Task: estimate the HSE06 on r²SCAN geometries result for an O atom (bonded to 1 In and 2 Ga; to 2 In and 2 Ga without the defect; 2.34 Å from the defect) at interstitial H (charge +1; as a hydroxyl; nearest metals Ga at 2.4 Å, Ga at 2.5 Å, Ga at 2.9 Å, In at 3.0 Å and Ga at 3.1 Å) in amorphous oxide of In and Ga in the atomic ratio 1:5 (remark: such values missed their lab check; a learned potential made the glass; includes a lasting rearrangement of the glass).
Answer: C_Q(¹⁷O) 4.40 MHz